Crystal	Symmetry	System	Functional	Result
cubic RuBa$_2$LiO$_6$(110)	Fm$\bar{3}$m	5.6 Å thin film	HSE	theoretical energy band gap 1.33 eV
monoclinic ordered In$_{0.75}$Al$_{0.25}$As$_{0.75}$Sb$_{0.25}$	Pm	neutral $\mathrm{Al_{In}}$ (next to 4 As), supercell size: 32 atoms, reference: pure elements	MACE-MPA-0 (machine-learned potential)	defect formation energy -0.25 eV